Within PBE, LaCr2P2 (#59) is found to have a cell length a of 4.263 Å, a b of 4.346 Å and a unit-cell parameter c of 9.583 Å.

Within PBE, Hf6Fe16Si7 (#225) is found to have a cell length a of 11.38 Å. In experiments on it, a = 11.48 Å (Mg6Cu16Si7 type, X-ray powder diffraction).